Computed values

compound & system & method & remark & result \\
\hline
pristine Mo(110) & surface Mo atom (bonded to H and 10 Mo, and to Si of the adsorbate; level with the adsorbate-free surface's top heavy atom) beside reacted Si(nPr)(OMe)3 (split into C5H13O2Si (on Mo) and CH3O (on Mo)), adsorbate coverage of 0.65 per nm² & RPBE ΔSCF on r²SCAN+rVV10 geometries & its lab check passed, but had no case like this; other products may be lower & core-level Mo 3d5/2 binding energy (from the Fermi level, calibrated to one measured line) 227.62 eV; core-level Mo 3d5/2 binding-energy shift (relative to the substrate's own line) -0.28 eV \\
bare W(110) & Mo atom (in C5MoO5; bonded to 5 C, and to 4 W of the surface) of the adsorbed product of the step Mo(CO)6 → Mo(CO)5* + CO*, coverage 0.88 per nm² & r²SCAN ΔSCF on r²SCAN+rVV10 geometries & its lab check passed, but had no case like this; its calibration, in a metal, may not carry over; the product may have lower forms; less sure for a transition metal in a compound & core-level Mo 3d5/2 binding energy (from the Fermi level, calibrated to one measured line) 227.62 eV \\
pristine Ru(0001) & Mo atom (in C12H10Mo; bonded to 10 C, and to 2 Ru of the surface) of reacted Mo(C6H6)2 (split into C12H10Mo (on Ru) and 2 × H (on Ru)), adsorbate coverage of 0.99 per nm² & RPBE ΔSCF on r²SCAN+rVV10 geometries & its lab check passed, but had no case like this; its calibration, in a metal, may not carry over; other products may be lower; less sure for a transition metal in a compound & core-level Mo 3d5/2 binding energy (from the Fermi level, calibrated to one measured line) 227.96 eV \\
bare NiSi(010), in the setting Pnma, whose b is the shortest axis & Mo atom (bonded to 6 C, and to Ni of the surface) of intact adsorbed Mo(CO)6, coverage 0.89 per nm² & RPBE ΔSCF on r²SCAN+rVV10 geometries & its lab check passed, but had no case like this; the thin slab distorts; the surface is metastable, as it has a lower form; its calibration, in a metal, may not carry over; at best metastable, as a reacted form is lower; a bond of the surface opens; less sure for a transition metal in a compound & core-level Mo 3d5/2 binding energy (from the Fermi level, calibrated to one measured line) 228.11 eV \\